DFT results

Compound	Space group	Case	Method	Remark	Result
ordered IrSbTe$_{0.25}$S$_{0.75}$	No. 146	-	LDA	-	formation energy -0.53 eV per atom
ordered Ge$_{1.5}$Sn$_{1.5}$C$_2$	No. 160	-	r²SCAN	-	formation energy 0.94 eV per atom
Ca2 I6 Mn1	No. 162	-	r2SCAN+rVV10	-	formation energy -1.75 eV per atom
Ge1 Mn16 Pb1	No. 12	-	HSE06	-	calculated band gap 0.00 eV
Cr1 Cu1 O4	No. 63	uniaxial [100] strain of +0.8%	PET-OMat-S (machine-learned potential)	-	volume 12.2 Å³ per atom
Mo1 Nb1 S4	No. 10	-	HSE06+D3(BJ)	doubtful: it includes the strain energy of another functional's geometry	formation energy -0.93 eV per atom
Al4 Lu1 Nb2	No. 139	-	MVS	-	density of states within about 0.2 eV of the Fermi level 0.371 states/eV per atom
ordered Zn$_{0.2}$Hg$_{0.8}$Se$_{0.4}$Te$_{0.6}$	No. 119	-1% (001) biaxial strain	MACE-MPA-0 (machine-learned potential)	-	energy relative to the unstrained cell 0.826 meV/atom; mean in-plane stress, positive in tension -0.400 GPa